First-principles data

* CsK(OH)I in P21/m: r2SCAN+rVV10 shifted to the HSE06 gap direct absorption onset at α = 1 μm⁻¹ 4.75 eV, computed energy difference ΔE (absorption onset minus band gap) 0.14 eV, direct absorption onset at α = 10 μm⁻¹ 5.66 eV, optical absorption coefficient for vertical transitions at a wavelength of 589 nm 0.00 per μm, limiting efficiency of a 0.5-micrometre-thick solar cell based on the direct absorption spectrum 0.0 %
* Ca2LaAg2Sn2 in R-3m: r2SCAN rigidity modulus 31.8 GPa, tensile modulus 77.3 GPa, Poisson ratio (ν) 0.22, calculated density 5.81 g/cm³, bulk modulus (K) 42.0 GPa, A^U 0.43
* YZrRhIr in P4mm: r2SCAN Y-4d N(E_F) per eV per Y atom 0.55, Zr-4d N(E_F) per eV per Zr atom 0.65, Rh-4d N(E_F) per eV per Rh atom 0.54, Ir-5d N(E_F) per eV per Ir atom 0.69
* HfTiInC in P-6m2: r2SCAN D(E_F) with spin-orbit interaction 0.26 per eV per atom
* Ce(HSO4)3 in P63: r2SCAN+U site-projected magnetic moment of Ce 0.96 μB
* C14H20ClN in P21: r2SCAN+rVV10 electron effective mass along a 3.6 m0, electron effective mass along b 4.5 m0, electron effective mass perpendicular to the ab plane 48 m0
* CuInUSe3 in Cmcm: r2SCAN+rVV10 shifted to the HSE06 gap RI at 589 nm (along a) 3.29, refractive index n_b at 589 nm 3.13, c-axis refractive index at 589 nm 2.78
* Mg6MnO8 in Fm-3m: GW (G0W0@r2SCAN) computed minimum direct band gap 5.35 eV, computed E_g^SOC 5.31 eV, QP weight at the VBM 0.74, quasiparticle renormalization factor Z at the CBM 0.75
* BaFeSi3 in I4mm: r2SCAN unscreened plasma frequency 4.04 eV, rms electron group velocity at E_F 4.77 ×10⁵ m/s, bulk resistivity × electron mean free path 16.7 ×10⁻¹⁶ Ω m², lowest Drude plasma frequency 2.91 eV, maximum plasma frequency 4.50 eV, ρλ product along the best axis 13.9 ×10⁻¹⁶ Ω m²
* Hf2ZnAl3 in P63/mmc: r2SCAN mean ε2 over 800–2500 nm (interband only, no Drude term) 37
* Na4ZnU3N8 in R-3m: r2SCAN computed E_g^SOC 0.99 eV
* BaCoAs2 in Fmm2: r2SCAN fractional change in magnetic moment per fractional change in volume 2.32, bulk modulus (K) 55.6 GPa
* Ca2MgAu4Al3 in P-4m2: r2SCAN interband part of Im ε(ω) at a photon energy of 0.5 eV 107, interband part of Im ε(ω) at a photon energy of 0.75 eV 58, interband part of Im ε(ω) at a photon energy of 1 eV 33, interband part of Im ε(ω) at a photon energy of 1.25 eV 30, interband part of Im ε(ω) at a photon energy of 1.5 eV 25, interband part of Im ε(ω) at a photon energy of 2 eV 13
* MgCu2In in Fm-3m: r2SCAN stiffness matrix element C11 118 GPa, stiffness matrix element C12 82.2 GPa, stiffness matrix element C44 77.5 GPa
* Cd3In2Cl8 in C2/m: HSE06 computed band gap 3.7 eV
* V3Cr2Fe in P4/mmm: r2SCAN μ_0M_s 0.17 T, spin polarization P at the Fermi energy -47 %